{"compound": "one Br atom on free-standing graphene with a divacancy whose 4 rim atoms each carry one H", "system": "at its landing site", "method": "rev-vdW-DF2 on r2SCAN+rVV10 geometries", "total magnetic moment [μB]": 0.96}
{"compound": "bare Mo(110) slab", "system": "O atom (bonded to C and Ru) of intact adsorbed Ru(acac)3, adsorbed at an areal density of 0.65/nm²", "method": "RPBE ΔSCF on r2SCAN+rVV10 geometries", "remark": "its lab check passed, but had no case like this; partly dissociated, with a bond stretched by over 18%; at best metastable, as a reacted form is lower; a charge-transfer final state, so the main line may lie higher", "BE(O 1s) relative to the Fermi edge with single-line experimental calibration [eV]": 531.40}
{"compound": "amorphous multicomponent oxide with In, Ga and Zn cations in a mole ratio of 5:1:3", "system": "O atom (bonded to 3 In and 1 Zn; 3.05 Å from the defect) at interstitial H (charge -1; as a hydroxyl; nearest metals Zn at 2.4 Å, Zn at 2.5 Å, In at 2.7 Å, In at 3.0 Å and Zn at 3.1 Å)", "method": "r2SCAN meta-GGA", "remark": "not checked against measurements; a learned potential made the glass; it may ionize in a larger cell; metals trap two of the electrons, and in HSE06 such forms are almost never as stable as charge +1; without the cell's charged background, about 0.2 eV higher per unit of positive charge; with the core hole its sign may differ", "initial-state O 1s binding energy relative to the average for oxygen in the defect-free film [eV]": -0.37, "ΔE_B(O 1s, initial state) with respect to the same site in the defect-free cell [eV]": -0.26}
{"compound": "amorphous multicomponent oxide with In, Ga and Zn cations in a mole ratio of 10:1:1", "system": "In atom (bonded to 6 O; 3.85 Å from the defect) (the higher in shift of 2 such) at an O vacancy (charge +2; the missing O was bonded to 2 In and 1 Zn; nearest metals Zn at 1.7 Å, In at 2.5 Å, In at 2.6 Å, In at 3.4 Å and In at 3.5 Å)", "method": "r2SCAN meta-GGA", "remark": "not checked against measurements; a learned potential made the glass; without the cell's charged background, about 0.2 eV higher per unit of positive charge; with the core hole its sign may differ", "initial-state In 1s binding energy relative to the average for indium in the defect-free film [eV]": 0.23, "ΔE_B(In 1s, initial state) with respect to the same site in the defect-free cell [eV]": 0.03}
{"compound": "reaction Ni(Me-amd)* → Ni* + Me-amd* on Si-terminated NiSi2(111) precovered with 5.2 Cl per nm²", "system": "1.15 nm² cell, Me-amd: N,N'-dimethylacetamidinate", "method": "rev-vdW-DF2", "r(Ni···N) of the scissile bond in the transition structure [angstrom]": 2.04, "ν‡ (magnitude of the imaginary frequency, fixed slab) [cm^-1]": 35, "Bader charge on the adsorbate in the transition state (net) [e]": -0.52, "ZPE correction to the forward barrier [eV]": -0.04}
{"compound": "clean GaN(10-10) surface", "system": "surface N atom (bonded to 4 Ga; 0.1 Å below the adsorbate-free surface's top heavy atom) beside reacted NF3 (split into N2 (with N from the slab, on Ga) and 3 × F (on Ga)), adsorbed at an areal density of 1.01/nm²", "method": "HSE06 ΔSCF on r2SCAN+rVV10 geometries", "remark": "its lab check passed, but had no case like this; other products may be lower", "binding energy E_b of the nitrogen 1s level with respect to the vacuum level of the surface without adsorbates (calibrated to one measured line) [eV]": 401.47, "N 1s binding energy shift relative to the substrate peak [eV]": -0.32}
{"compound": "amorphous In-Zn oxide (In:Zn = 1:3)", "system": "O atom (bonded to 2 In and 2 Zn; 3.76 Å from the defect) at interstitial H (charge +1; as a hydroxyl; nearest metals Zn at 2.3 Å, Zn at 2.5 Å, Zn at 2.5 Å, Zn at 2.5 Å and In at 2.6 Å)", "method": "HSE06 on r2SCAN geometries", "remark": "such values missed their lab check; a learned potential made the glass", "¹⁷O quadrupolar coupling constant C_Q [MHz]": -1.11}
{"compound": "a-In-Ga-O (cation ratio In:Ga = 1:5)", "system": "O atom (neighbours Ga at 1.85 Å (which has 4 O), Ga at 1.99 Å (5 O), In at 2.25 Å (6 O)), no defects, quench #4, broadening = 1 eV, energy calibrated to expt. ZnO peak", "method": "LAK with a full core hole on r2SCAN geometries", "remark": "such values missed their lab check; a learned potential made the glass", "onset energy of the oxygen K-edge NEXAFS spectrum at the 0.25 Mb level [eV]": 531.73, "O K-edge XAS centroid (528–548 eV) [eV]": 538.62, "E_peak (O K-edge XAS, peak 1 of 3) [eV]": 533.2, "O K-edge NEXAFS peak energy (2nd peak out of 3) [eV]": 539.5, "hν at O K-edge XAS peak 3 of 3 [eV]": 545.6}
{"compound": "α-cristobalite SiO2(101) with 4.9 single silanols per nm²", "system": "band of the O-H stretch of weakly hydrogen-bonded OH bonded to Si (the higher in wavenumber of 2 such; 3 modes per cell) at the reacting site before the step O-H* + MoCl5 → O-MoCl4* + HCl, 1.6 nm² cell", "method": "GGA-PBEsol", "remark": "not checked against measurements", "infrared intensity I_⊥ (per cell, field perpendicular to the surface plane) [km/mol]": 4.5}
{"compound": "amorphous In-Ga-Zn oxide (In:Ga:Zn = 2:1:1)", "system": "Zn atom (with a share of the trapped electrons; neighbours O at 1.94, 1.95 and 2.20 Å; nearest metal In at 2.61 Å; 4.12 Å from the defect) at interstitial H (charge -1; as a hydroxyl; nearest metals Ga at 2.4 Å, In at 2.5 Å, Ga at 2.7 Å, Zn at 2.7 Å and In at 2.7 Å)", "method": "r2SCAN meta-GGA", "remark": "not checked against measurements; a learned potential made the glass; metals trap two of the electrons, and in HSE06 such forms are almost never as stable as charge +1; includes a lasting rearrangement of the glass; without the cell's charged background, about 0.2 eV higher per unit of positive charge; with the core hole its sign may differ", "initial-state Zn 1s binding energy relative to the average for zinc in the defect-free film [eV]": 0.81, "ΔE_B(Zn 1s, initial state) with respect to the same site in the defect-free cell [eV]": 0.49}
{"compound": "monoclinic HfO2", "space_group": "P21/c", "system": "F on O's site next to Y on Hf's site, charge +1, spin 1/2, on the O site with 3 Hf at a mean 2.08 Å, about C1 symmetry, nucleus: Hf with 7 O at 2.06 to 2.18 Å, 2.13 Å from the atom with the most spin", "method": "DD-PBE0 on HSE06 geometries", "remark": "the isotropic part lacks core polarization", "isotropic component of the ¹⁷⁷Hf hyperfine tensor [MHz]": -20.3, "¹⁷⁷Hf anisotropic hyperfine parameter b (A∥ = a + 2b) [MHz]": 0.82}
{"compound": "W", "space_group": "Pm-3n", "system": "dissolved Sb", "method": "r2SCAN meta-GGA", "remark": "this method missed its lab check on differences between solutes", "equilibrium activation energy for diffusion by the vacancy mechanism, relative to its most stable site [eV]": 6.28}